formula  symmetry  method  result
K3CuF6  P21/c  r²SCAN  number of electrons in occupied 3p states per K atom 6.0; occupied K 3p band center relative to the valence band maximum -9.99 eV; number of electrons in occupied 3d states per Cu atom 8.7; occupied Cu 3d band center relative to the valence band maximum -2.96 eV; number of electrons in occupied 2p states per F atom 5.7; occupied F 2p band center relative to the valence band maximum -1.56 eV
ZnCo3La6  P2_1/m, #11  r²SCAN  number of electrons in occupied 3d states per Zn atom 9.9; centroid of the occupied Zn 3d PDOS (E_F = 0) -7.33 eV
Sn8Sb3  R-3m, #166  r2SCAN+rVV10  number of electrons in occupied 5s states per Sn atom 1.5; centroid of the occupied Sn 5s PDOS (E_F = 0) -6.94 eV; number of electrons in occupied 5p states per Sn atom 2.4; centroid of the occupied Sn 5p PDOS (E_F = 0) -3.19 eV; number of electrons in occupied 5s states per Sb atom 1.7; centroid of the occupied Sb 5s PDOS (E_F = 0) -9.20 eV
BaMgCuAs2  I-4m2  r²SCAN  number of electrons in occupied 4p states per As atom 4.6; centroid of the occupied As 4p PDOS (E_F = 0) -2.31 eV
ThCsBr5  C2/c, #15  r2SCAN+rVV10  number of electrons in occupied 5p states per Cs atom 6.0; occupied Cs 5p band center relative to the valence band maximum -6.54 eV; number of electrons in occupied 6d states per Th atom 2.1; number of electrons in occupied 5f states per Th atom 0.7; occupied Th 5f band center relative to the valence band maximum -0.82 eV; number of electrons in occupied 4p states per Br atom 5.4
SnGaAu6Sr2  Pmmn, #59  r²SCAN  number of electrons in occupied 5d states per Au atom 9.7; centroid of the occupied Au 5d PDOS (E_F = 0) -4.74 eV; number of electrons in occupied 4s states per Ga atom 1.4; centroid of the occupied Ga 4s PDOS (E_F = 0) -6.90 eV; number of electrons in occupied 4p states per Ga atom 2.7; centroid of the occupied Ga 4p PDOS (E_F = 0) -3.31 eV
BiSc6Sb5  C2/m, #12  r2SCAN+rVV10  number of electrons in occupied 5s states per Sb atom 1.6; centroid of the occupied Sb 5s PDOS (E_F = 0) -9.40 eV; number of electrons in occupied 5p states per Sb atom 4.0; centroid of the occupied Sb 5p PDOS (E_F = 0) -2.56 eV
Ir3RhLa2As4  P-4m2, #115  r²SCAN  number of electrons in occupied 5d states per La atom 2.2; centroid of the occupied La 5d PDOS (E_F = 0) -2.94 eV; number of electrons in occupied 4f states per La atom 0.2; centroid of the occupied La 4f PDOS (E_F = 0) -2.00 eV; number of electrons in occupied 4d states per Rh atom 8.2; centroid of the occupied Rh 4d PDOS (E_F = 0) -2.78 eV
Fr2N2Br  C2/m, #12  r2SCAN+rVV10  number of electrons in occupied 2p states per N atom 3.4; centroid of the occupied N 2p PDOS (E_F = 0) -7.41 eV; number of electrons in occupied 4p states per Br atom 5.8; centroid of the occupied Br 4p PDOS (E_F = 0) -4.64 eV
FeLaGe2O7  P2_1/c, #14  r2SCAN+U  number of electrons in occupied 5d states per La atom 1.1; occupied La 5d band center relative to the valence band maximum -2.79 eV; number of electrons in occupied 4f states per La atom 0.2; occupied La 4f band center relative to the valence band maximum -1.91 eV; number of electrons in occupied 3d states per Fe atom 5.6; occupied Fe 3d band center relative to the valence band maximum -5.42 eV
C14H9NOS  P21  r2SCAN+rVV10  number of electrons in occupied 2p states per C atom 2.8; occupied C 2p band center relative to the valence band maximum -4.59 eV; number of electrons in occupied 1s states per H atom 0.7; occupied H 1s band center relative to the valence band maximum -5.52 eV; number of electrons in occupied 2p states per O atom 4.5; occupied O 2p band center relative to the valence band maximum -3.42 eV
Mg3CaO4  Pmmm, #47  r²SCAN  number of electrons in occupied 2p states per O atom 5.5; occupied O 2p band center relative to the valence band maximum -1.64 eV
NiCoV2Nb2  Amm2, #38  r²SCAN  number of electrons in occupied 4d states per Nb atom 4.3; centroid of the occupied Nb 4d PDOS (E_F = 0) -2.10 eV; number of electrons in occupied 3d states per V atom 4.0; centroid of the occupied V 3d PDOS (E_F = 0) -1.81 eV; number of electrons in occupied 3d states per Co atom 7.8; centroid of the occupied Co 3d PDOS (E_F = 0) -2.36 eV
PbCaTeO6  P312, #149  r²SCAN  number of electrons in occupied 6s states per Pb atom 0.9; occupied Pb 6s band center relative to the valence band maximum -6.71 eV; number of electrons in occupied 6p states per Pb atom 0.9; occupied Pb 6p band center relative to the valence band maximum -3.26 eV; number of electrons in occupied 5s states per Te atom 0.7; occupied Te 5s band center relative to the valence band maximum -9.03 eV
La5SrP6  C2/m, #12  r2SCAN+rVV10  number of electrons in occupied 5d states per La atom 1.9; number of electrons in occupied 4f states per La atom 0.2; centroid of the occupied La 4f PDOS (E_F = 0) -0.73 eV; number of electrons in occupied 3p states per P atom 4.0; centroid of the occupied P 3p PDOS (E_F = 0) -1.06 eV
C18H15Cl3CoN2  P-1, #2  r2SCAN+rVV10  number of electrons in occupied 2p states per C atom 2.7; occupied C 2p band center relative to the valence band maximum -5.58 eV; number of electrons in occupied 3p states per Cl atom 5.6; occupied Cl 3p band center relative to the valence band maximum -2.43 eV
Gd2Sr2Ge2O  I4/mmm, #139  r²SCAN  number of electrons in occupied 4p states per Ge atom 3.8; centroid of the occupied Ge 4p PDOS (E_F = 0) -1.42 eV; number of electrons in occupied 2p states per O atom 4.9; centroid of the occupied O 2p PDOS (E_F = 0) -5.47 eV
LuIrGe  Pnma  r²SCAN  number of electrons in occupied 5d states per Lu atom 2.2; centroid of the occupied Lu 5d PDOS (E_F = 0) -3.09 eV; number of electrons in occupied 4f states per Lu atom 14; centroid of the occupied Lu 4f PDOS (E_F = 0) -4.72 eV; number of electrons in occupied 5d states per Ir atom 8.0; centroid of the occupied Ir 5d PDOS (E_F = 0) -3.04 eV
Cu3Si  Pmm2, #25  r²SCAN  number of electrons in occupied 3d states per Cu atom 9.7; centroid of the occupied Cu 3d PDOS (E_F = 0) -3.66 eV; number of electrons in occupied 3p states per Si atom 3.3; centroid of the occupied Si 3p PDOS (E_F = 0) -5.04 eV
PbCdNa2  F-43m, #216  r²SCAN  number of electrons in occupied 4d states per Cd atom 10; centroid of the occupied Cd 4d PDOS (E_F = 0) -9.40 eV; number of electrons in occupied 6s states per Pb atom 1.8; centroid of the occupied Pb 6s PDOS (E_F = 0) -8.88 eV; number of electrons in occupied 6p states per Pb atom 3.9; centroid of the occupied Pb 6p PDOS (E_F = 0) -2.14 eV
In8AuY2  P4/mmm, #123  r²SCAN  number of electrons in occupied 4d states per Y atom 2.3; centroid of the occupied Y 4d PDOS (E_F = 0) -2.41 eV; number of electrons in occupied 5d states per Au atom 9.5; centroid of the occupied Au 5d PDOS (E_F = 0) -5.71 eV; number of electrons in occupied 5s states per In atom 1.1; centroid of the occupied In 5s PDOS (E_F = 0) -5.67 eV
Sn4Cu3NiLa2  P-4m2, #115  r²SCAN  number of electrons in occupied 5d states per La atom 2.2; centroid of the occupied La 5d PDOS (E_F = 0) -2.29 eV; number of electrons in occupied 4f states per La atom 0.2; centroid of the occupied La 4f PDOS (E_F = 0) -1.62 eV; number of electrons in occupied 3d states per Ni atom 8.9; centroid of the occupied Ni 3d PDOS (E_F = 0) -1.53 eV
spinel Co2CuSe4  -  r²SCAN  number of electrons in occupied 3d states per Cu atom 9.6; centroid of the occupied Cu 3d PDOS (E_F = 0) -2.71 eV; number of electrons in occupied 3d states per Co atom 7.7; centroid of the occupied Co 3d PDOS (E_F = 0) -1.73 eV; number of electrons in occupied 4p states per Se atom 4.5; centroid of the occupied Se 4p PDOS (E_F = 0) -3.75 eV
AuCoLa2C  P4/mmm, #123  r²SCAN  number of electrons in occupied 5d states per La atom 2.1; centroid of the occupied La 5d PDOS (E_F = 0) -2.48 eV; number of electrons in occupied 4f states per La atom 0.2; centroid of the occupied La 4f PDOS (E_F = 0) -2.15 eV; number of electrons in occupied 3d states per Co atom 7.7; centroid of the occupied Co 3d PDOS (E_F = 0) -2.22 eV
Sn4Zn3AuBa2  P-4m2, #115  r²SCAN  number of electrons in occupied 5p states per Ba atom 6.0; centroid of the occupied Ba 5p PDOS (E_F = 0) -13.77 eV; number of electrons in occupied 5d states per Au atom 9.7; centroid of the occupied Au 5d PDOS (E_F = 0) -4.71 eV; number of electrons in occupied 3d states per Zn atom 10; centroid of the occupied Zn 3d PDOS (E_F = 0) -7.57 eV
FrH2AsO4  Fdd2  r²SCAN  number of electrons in occupied 2p states per O atom 5.0; occupied O 2p band center relative to the valence band maximum -2.07 eV
Y5Rh2Au  I4/mcm  r²SCAN  number of electrons in occupied 4d states per Y atom 2.0; centroid of the occupied Y 4d PDOS (E_F = 0) -1.97 eV; number of electrons in occupied 4d states per Rh atom 8.4; centroid of the occupied Rh 4d PDOS (E_F = 0) -2.68 eV; number of electrons in occupied 5d states per Au atom 9.6; centroid of the occupied Au 5d PDOS (E_F = 0) -4.89 eV
Au11PdBa  C2/m, #12  r²SCAN  number of electrons in occupied 5p states per Ba atom 6.0; centroid of the occupied Ba 5p PDOS (E_F = 0) -13.35 eV; number of electrons in occupied 4d states per Pd atom 9.5; centroid of the occupied Pd 4d PDOS (E_F = 0) -2.46 eV; number of electrons in occupied 5d states per Au atom 9.8; centroid of the occupied Au 5d PDOS (E_F = 0) -4.12 eV
IrNi2Sb  P4/mmm, #123  r²SCAN  number of electrons in occupied 5p states per Sb atom 3.3; centroid of the occupied Sb 5p PDOS (E_F = 0) -5.67 eV
W2Ce3N6  I4/mmm, #139  r²SCAN  number of electrons in occupied 2p states per N atom 4.0; centroid of the occupied N 2p PDOS (E_F = 0) -4.51 eV
sulvanite-type Cu3TaSe4  P-43m  r²SCAN  number of electrons in occupied 3d states per Cu atom 9.7; occupied Cu 3d band center relative to the valence band maximum -2.15 eV; number of electrons in occupied 5d states per Ta atom 4.0; number of electrons in occupied 4p states per Se atom 4.6; occupied Se 4p band center relative to the valence band maximum -3.31 eV
C10H12Cl4MnN2  P-1, #2  r2SCAN+rVV10  number of electrons in occupied 2p states per C atom 2.6; occupied C 2p band center relative to the valence band maximum -5.50 eV; number of electrons in occupied 3p states per Cl atom 5.7; occupied Cl 3p band center relative to the valence band maximum -2.17 eV